Calculated properties

compound, symmetry, system, theory, remark, result
Cu2SiSeS2 (011) surface, Imm2, -, r2SCAN, may be polar, surface formation energy 0.42 J m⁻²
KCuZrTe3, Cmcm, (130) surface, r2SCAN, -, surface formation energy 0.30 J m⁻²
SrPd2Sn4, Cmcm, (310) surface, r2SCAN+rVV10, -, surface formation energy 1.00 J m⁻²
Zr5Ni4Al (210) surface, P4/m, non-spin-polarized, r2SCAN, -, work function φ 3.66 eV
Ag2MgGeTe4, I-4, "temperature: 900, bands: hse06, carriers: electrons, doping: 19", strained cells' stresses (r2SCAN), -, longitudinal modulus used as AMSET input 60 GPa
type-I clathrate Na4Si23, -, -, r2SCAN, -, K0 84 GPa
ordered Mg0.6Hg0.4Se, C2, -, HSE06, -, computed minimum direct band gap 1.99 eV
Sr2Al6O11, Pnnm, (031) surface, r2SCAN+rVV10, may be polar, surface formation energy 2.03 J m⁻²
ThSiTe, I4/mmm, -, r2SCAN+rVV10, -, enthalpy of formation -1.02 eV atom⁻¹
CaAl4O7 (CA2), C2/c, -, r2SCAN, -, G 49 GPa; Young's modulus E 129 GPa
cristobalite-type boron arsenate, I-4, -, DD-RSH-CAM with spin-orbit coupling, -, "computed DD-RSH-CAM direct–fundamental gap difference Eg,dir − Eg 0.39 eV"
Hg6Sb5Br7, Pa-3, -, AMSET (on r2SCAN's bands), -, electron mobility in the photodiode 7.9 cm2/V·s; μp in the photodiode 0.9 cm2/V·s
Cu2CdSnTe2Se2 (111) surface, C2, -, r2SCAN+rVV10, may be polar, surface formation energy 0.50 J m⁻²
TlPbPS4, Pnma, -, the Bethe-Salpeter equation for an X-ray absorption spectrum (on r2SCAN's bands), -, S K-edge XANES first-peak cross section (BSE) 0.27 Mb
CaY3Se4, I4/mmm, -, "r2SCAN+rVV10, for the best-conducting or the mean polarisation", -, Epl of the lowest plasmon mode (best-conducting or average polarization) 2.34 eV
HfNi12Zn3, Im-3m, -, "r2SCAN, from the optical spectrum", -, intraband plasma frequency 4.00 eV
GdPd3, Pm-3m, -, r2SCAN, -, K0 135 GPa
pyrite-type stannic oxide (111) surface, Pa-3, -, r2SCAN, -, surface formation energy 1.31 J m⁻²
MgAg3Al, P2_1/c, -, r2SCAN, -, net spin moment 0.00 μB/atom
Y2MoTe3O12, Pnma, -, r2SCAN+rVV10, -, enthalpy of formation -2.25 eV atom⁻¹
Ti2NCl2 MXene (0001) surface, -, -, r2SCAN+rVV10, -, work function φ 4.36 eV
YZn11Al, Imm2, spin-orbit: if heavy, "phonons alone in r2SCAN, at 300 K", -, ρph(300 K) 11.48 μΩ-cm; conduction-electron mean free path at room temperature calculated with r2SCAN plus any correction for spin-orbit interaction 13.7 nm
BiScO4, P2/c, -, r2SCANh, -, computed minimum direct band gap 2.55 eV; computed Eg^SOC 2.55 eV; mass per unit volume 7.05 g/cc; energy above the convex hull of competing phases 28 meV/atom
Cu2Ta4O11, C2/c, -, r2SCAN, -, K0 206 GPa
LaI2Br, Cmc2_1, -, HSE06+D3, -, computed energy band gap 2.79 eV
PtSeO4, C2/c, -, r2SCAN, -, mass per unit volume 5.79 g/cc; energy above the convex hull of competing phases 229 meV/atom; crystal binding energy relative to isolated atoms 3.73 eV atom⁻¹
GaAl2N3, Cm, "temperature: 300, grain: 100", r2SCAN, -, "lattice thermal conductivity along the most conductive direction at room temperature (BTE, r2SCAN) 156.10 W/mK; average lattice thermal conductivity κL at room temperature without isotope scattering (Boltzmann transport equation, r2SCAN) 134.52 W/mK; relative weight of four-phonon processes in the scattering of heat-conducting phonons at room temperature (r2SCAN Boltzmann transport) 2.0 %; Λ50 at room temperature (phonon BTE, r2SCAN) 620.8 nm; lattice thermal conductivity κa at room temperature from r2SCAN BTE calculations 110.16 W/mK; lattice thermal conductivity along the b axis at room temperature (BTE, r2SCAN) 156.10 W/mK"
NaSbTeO6, P-31c, -, r2SCAN, -, "lattice thermal conductivity κa at room temperature from r2SCAN BTE calculations 18.02 W/mK; lattice thermal conductivity along the b axis at room temperature (BTE, r2SCAN) 18.02 W/mK; lattice thermal conductivity κL in the c direction at room temperature from the phonon BTE with the r2SCAN functional 1.78 W/mK; Λ50 at room temperature (phonon BTE, r2SCAN) 55.3 nm; average lattice thermal conductivity κL at room temperature without isotope scattering (Boltzmann transport equation, r2SCAN) 12.80 W/mK; relative weight of four-phonon processes in the scattering of heat-conducting phonons at room temperature (r2SCAN Boltzmann transport) 10.9 %"
Ti8C5, R-3m, -, PBEsol, -, K0 182 GPa
HgZn2Te3 (101) surface, Cc, -, r2SCAN, -, surface formation energy 0.25 J m⁻²
RbLi2BO3, Pnma, -, DD-r2SCANH with spin-orbit coupling, -, DD-r2SCANH minimum direct gap minus fundamental gap 0.00 eV
chalcopyrite copper aluminum telluride, -, "gap: HSE06, wavelength: 1550, thickness: 500", "r2SCAN with independent particles and HSE06's gap, at 1550 nm", -, n at 1550 nm (for ħω < direct Eg) 2.86; refractive-index anisotropy Δn at 1550 nm (when below the direct energy gap) 0.012